Simulation summary

At the GGA-PBEsol level, Pd$_{8}$AuZn$_{2}$(001) [C2/m, #12] (slab thickness = 17.8 Å) shows a workfunction of 4.75 eV.
According to r2SCAN+rVV10, BaCaSi(100) [Pnma, #62] (slab thickness = 8.4 Å) has a workfunction of 3.62 eV.